{"compound": "TiCpCl2 adsorbed on Si/Ti-terminated C54-TiSi2(131) (axes a < b < c)", "method": "RPBE//rev-vdW-DF2", "remark": "the same calculation in rev-vdW-DF2 missed its lab check", "formation energy (against Ti(s), CH4(g), HCl(g) and H2(g)) [eV]": 1.07}